HSE06 run on CoMoSi [P4/nmm] finished: heat of formation = -0.24 eV atom⁻¹